Computed values

Q: What does HSE give for Al₄As₅B (R3m)?
A: The mean electron mass is 0.14 m_e.

Q: What does TASK give for Hg₂MgS₄Zn (I-42m)?
A: The mean electron mass is 0.21 m_e.

Q: What does MS-PBEl give for ordered OsSi₀.₇₅Ge₀.₂₅ (R3)?
A: The mean electron mass is 1.43 m_e.

Task: estimate the GGA-PBEsol result for As₂NaO₇Y (C2).
Answer: mean electron mass 0.51 m_e

Task: estimate the PBEsol+U result for LaFeF6 (Fm-3m) (remark: doubtful).
Answer: mean electron mass 5.43 m_e

Task: estimate the rSCAN result for AsBaIn (P3m1).
Answer: mean electron mass 0.49 m_e

Task: estimate the r²SCAN result for AuBrO₂Sr₂ (R-3m).
Answer: mean electron mass 0.63 m_e

Q: What does GGA-PBEsol give for CO₄Si (C222₁)?
A: The mean electron mass is 0.57 m_e.